Calculated properties

Within PBE+D3(BJ), orthorhombic YBiO3 (Pmm2) is found to have a ρ of 6.934 g/cm³, an average nearest-neighbor distance of 2.252 Å, a unit-cell parameter a of 3.568 Å, a b lattice parameter of 4.058 Å, a lattice parameter c of 5.722 Å and a mean distance d_avg of the 6 nearest atoms from the Y site of 2.279 Å. monoclinic Ga3InN4 (Pm) (-2% uniaxial strain along [010]) was studied in DFT (PBE), where its lowest optical phonon frequency at Γ (imaginary shown as negative) equals 100.1 cm-1. trigonal ZnMgSSe (P3m1) (at 1.5 GPa) was studied in r2SCAN meta-GGA, where its harmonic average of the effective mass of holes over crystal directions equals 0.454 m₀. In4Ga3As7 (R3m) (R3m order with 14% unlike pairs) was studied in DFT (PBE), where its energy difference ΔE with respect to the R3m arrangement having 29% dissimilar-atom pairs equals -0.475 meV atom⁻¹. Within GLLB-SC, MgCdSnGeO6 (R3) (+3% biaxial strain in the (0001) plane) is found to have an average electron effective mass of 0.28 m₀. B2 RuSi (-4.5% uniaxial strain along [001]) was studied in PET-MAD-S 1.6 (machine-learned potential), where its lowest optical phonon frequency at Γ (imaginary shown as negative) equals 266.1 cm-1. rock-salt ZnO was studied in HSE06 hybrid DFT, where its computed energy gap equals 2.52 eV. When ZnO (P63mc) is measured, the band gap is 3.2 eV (300 K). monoclinic GeSi3O8 (C2) (+0.5% biaxial strain in the (001) plane) was studied in DFT (PBE) (remark: doubtful), where its harmonic average of the effective mass of holes over crystal directions equals 2.401 m₀.